First-principles data

CSiSn (P-3m1, No. 164) by PBEsol -> incompressibility 106 GPa